Within vdW-DF-cx, Sr2TeCl2 (R-3m) is found to have an incompressibility of 28 GPa. C2H8AtN (#12) was studied in rVV10, where its incompressibility equals 12 GPa. ScAgS2 (#156) was studied in MACE-MPA-0 (machine-learned potential), where its incompressibility equals 68 GPa. Within r²SCAN, Hf4NbN4 (I4/m) is found to have an incompressibility of 254 GPa. Within PET-OMat-S (machine-learned potential), Cu3IrCd8 (#221) (at the lattice parameters of Cu3IrIn8) is found to have an incompressibility of 58 GPa. Within N12, AgCu2PTe4 (#121) is found to have an incompressibility of 53 GPa. Within rVV10, C6H9N3Te2 (#4) is found to have an incompressibility of 10 GPa. Within MACE-MPA-0 (machine-learned potential), MnZn6 (#65) is found to have an incompressibility of 72 GPa. LuNb2Al4 (#139) was studied in r²SCAN, where its incompressibility equals 122 GPa. Within PET-OMat-S (machine-learned potential), CoPdSi4 (#123) is found to have an incompressibility of 132 GPa. Si7C3 (#8) was studied in PET-OMAD-S (machine-learned potential), where its incompressibility equals 132 GPa. W5TaNi2 (#115) was studied in EAM (force field), where its incompressibility equals 230 GPa. RuCu2Al3 (P-3m1) was studied in r²SCAN, where its incompressibility equals 162 GPa. Within MACE-MPA-0 (machine-learned potential), Ni3AgSn2Bi (Cm) is found to have an incompressibility of 86 GPa. Rb2SBr4 (I4/mmm) was studied in AM05, where its incompressibility equals 8 GPa. Mo4CuPt2Ni (#38) was studied in MACE-MPA-0 (machine-learned potential), where its incompressibility equals 240 GPa. FeCu2Au (#166) was studied in EAM (force field), where its incompressibility equals 128 GPa. Within HSE12s, LaCu3Al2 (#191) is found to have an incompressibility of 84 GPa. Sb8SeS5Te6 (#6) was studied in PET-OMat-S+D3(BJ) (machine-learned potential), where its incompressibility equals 29 GPa. Zr4N3 (#12) was studied in PET-MAD-S 1.6 (machine-learned potential), where its incompressibility equals 185 GPa. Within HSE06, Sr4CaCu (#123) is found to have an incompressibility of 15 GPa. Within rVV10, TiPt2Se3Te3 (#156) (at the lattice parameters of HfPt2Se3Te3) is found to have an incompressibility of 37 GPa. Within PBEsol, HfCuGa2 (#63) is found to have an incompressibility of 132 GPa. Within MACE-MPA-0 (machine-learned potential), LaNiNb2O7F (P4/mmm) is found to have an incompressibility of 119 GPa. Within PET-OMat-S (machine-learned potential), FeCoPtAu5 (Pmm2) is found to have an incompressibility of 148 GPa. Cu2MnZrS4 (#42) was studied in PBEsol, where its incompressibility equals 79 GPa. Within PBEsol, Ca2Pd6B (#225) is found to have an incompressibility of 133 GPa. Within PET-OMat-S (machine-learned potential), Ta2Ir5Rh (#38) is found to have an incompressibility of 326 GPa. Within LDA, NTe (#63) (input structure: Cmcm, No. 63) is found to have an incompressibility of 49 GPa. Within MACE-MPA-0 (machine-learned potential), MnFePtCo (Imm2) is found to have an incompressibility of 174 GPa. Mn2FePt9 (#164) was studied in PET-OMat-S (machine-learned potential), where its incompressibility equals 196 GPa. Within rigid-ion Morse (force field), BaSr2Zn3O6 (#5) is found to have an incompressibility of 79 GPa.